## tin dioxide (space group Pnma, #62), on the lattice of TiO2
GGA-PBEsol results
ε$_{s}$: 9.1
observed: unstrained SnO2 (P42/mnm): static permittivity 9 (ceramic)

## Sr$_{2}$Sb$_{2}$O$_{2}$S$_{3}$ (space group C2/m, #12), -1.2% biaxial strain in the (001) plane
GGA-PBEsol results
remark: doubtful
ε$_{s}$: 93.4

## In$_{4}$Al$_{3}$P$_{6}$As (space group Cm, #8)
r²SCAN results
ε$_{s}$: 11.4

## Rb$_{2}$K$_{3}$AgO$_{2}$Te (space group Pmm2, #25)
GGA-PBEsol results
ε$_{s}$: 7.7

## CuAl$_{3}$As$_{2}$Te$_{2}$ (space group P-4m2, #115)
GGA-PBEsol results
remark: doubtful
ε$_{s}$: 11.8

## ordered Cs$_{0.5}$K$_{0.5}$SbO$_{2}$ (space group C2, #5)
r²SCAN results
ε$_{s}$: 8.6

## Ba$_{2}$SnPbO$_{6}$ (space group C2/m, #12)
GGA-PBEsol results
remark: doubtful
ε$_{s}$: 24.0

## LiRhS$_{2}$ (space group P-3m1, #164)
r²SCAN results
ε$_{s}$: 16.6

## ordered In$_{1.25}$Ga$_{0.25}$Al$_{0.5}$O$_{3}$ (space group P1, #1), +1% biaxial strain in the (100) plane
r²SCAN results
ε$_{s}$: 11.9

## CsZnAs (space group C2/m, #12), at 4 GPa
r²SCAN results
ε$_{s}$: 9.8

## ordered Na$_{0.5}$Li$_{0.5}$BeP (space group P-3m1, #164), on the lattice of NaLiBe2As2
r²SCAN results
ε$_{s}$: 14.6

## CsHF (space group C2/m, #12)
SOGGA results
ε$_{s}$: 6.6

## BeAl$_{2}$SiP$_{4}$ (space group I-42m, #121)
GGA-PBEsol results
remark: doubtful
ε$_{s}$: 10.8

## Na3TeF (space group Pm-3m)
DFT-LDA results
ε$_{s}$: 9.8

## K2YO6Br (space group Fm-3m)
r²SCAN+D3(BJ)-ATM results
ε$_{s}$: 15.3

## ordered Mg$_{0.5}$Cd$_{0.5}$Te$_{0.75}$S$_{0.25}$ (space group Pm, #6)
GGA-PBEsol results
ε$_{s}$: 8.5

## NaSr2InI2Br4 (space group P1)
GGA-PBEsol results
ε$_{s}$: 9.4

## strontium aluminate (space group C2, #5), +0.75% biaxial strain in the (010) plane
r²SCAN results
ε$_{s}$: 10.7

## BaAu$_{2}$O$_{4}$ (space group I4$_{1}$/a, #88)
r²SCAN+D3(BJ)-ATM results
ε$_{s}$: 10.0

## wurtzite gallium phosphide (space group P6$_{3}$mc, #186), +0.75% biaxial strain in the (10-10) plane
r²SCAN results
ε$_{s}$: 11.2
observed: unstrained GaP (zincblende, F-43m): static permittivity 11.1 (300 K)

## BeZnTe2 (space group Pmn21), +2.4% uniaxial strain along [001]
r²SCAN results
ε$_{s}$: 9.5

## GeHfO$_{3}$ (space group P2$_{1}$/m, #11)
GGA-PBEsol results
ε$_{s}$: 24.5

## RbTlPdF3Br (space group Pm), -2% biaxial strain in the (001) plane
GGA-PBEsol results
remark: doubtful
ε$_{s}$: 10.1

## BeCd$_{4}$S$_{5}$ (space group I-4, #82), at 1 GPa
GGA-PBEsol results
ε$_{s}$: 9.5

## SrB$_{2}$ZrS$_{3}$O$_{3}$ (space group P1, #1)
r²SCAN results
ε$_{s}$: 12.1

## GeInF$_{5}$ (space group C2/c, #15), on the lattice of GeBiF5
GGA-PBEsol results
ε$_{s}$: 17.6

## ordered Al$_{0.75}$In$_{0.25}$P$_{0.25}$As$_{0.25}$Sb$_{0.5}$ (space group Amm2, #38)
r²SCAN+D3(BJ) results
remark: doubtful
ε$_{s}$: 11.8

## B$_{4}$AsP$_{3}$ (space group Cm, #8)
GGA-PBEsol results
ε$_{s}$: 9.6

## MgAg$_{2}$SiS$_{4}$ (space group I-42m, #121), at 2 GPa
r²SCAN+D3(BJ) results
ε$_{s}$: 7.4

## SrCaRuH$_{6}$ (space group F-43m, #216)
r²SCAN+D3(BJ) results
ε$_{s}$: 10.6

## Mg$_{2}$Zn$_{3}$CdSe$_{2}$Te$_{4}$ (space group C2, #5)
GGA-PBEsol results
remark: doubtful
ε$_{s}$: 10.3

## strontium metasilicate (space group P2$_{1}$2$_{1}$2$_{1}$, #19), on the lattice of BaSiO3
r²SCAN results
ε$_{s}$: 8.6
observed: unstrained SrSiO3 (C2/c): static permittivity 7 (approximate value)